r2SCAN gives monoclinic Er2OS2 (space group No. 14) (remark: 4f levels left out) a calculated minimum direct energy gap of 3.11 eV.
HSE06 gives trigonal IrCrCuO6 (space group No. 163) a calculated minimum direct energy gap of 0.85 eV.
r2SCAN gives orthorhombic CuDy2RbSeS3 (space group No. 63) (remark: 4f levels left out) a calculated minimum direct energy gap of 1.14 eV.
HSE06 gives orthorhombic thallium oxychloride (space group No. 59) a calculated minimum direct energy gap of 2.21 eV, a calculated E_g (with SOC) of 1.87 eV and a calculated minimum vertical band gap in the presence of SOC of 2.21 eV.
HSE06 gives monoclinic TiMnS4 (space group No. 12) a calculated minimum direct energy gap of 0.81 eV.
HSE06 predicts that rhombohedral Sc3Li3GeS8 (space group No. 166) has a calculated minimum direct energy gap of 1.00 eV and a calculated E_g (with SOC) of 0.97 eV.
HSE06 predicts that monoclinic WSiO5 (space group No. 15) has a calculated minimum direct energy gap of 3.86 eV, a calculated E_g (with SOC) of 3.80 eV and a calculated minimum vertical band gap in the presence of SOC of 3.80 eV.
HSE06 gives trigonal PuScBaO6 (space group No. 163) a calculated minimum direct energy gap of 3.16 eV.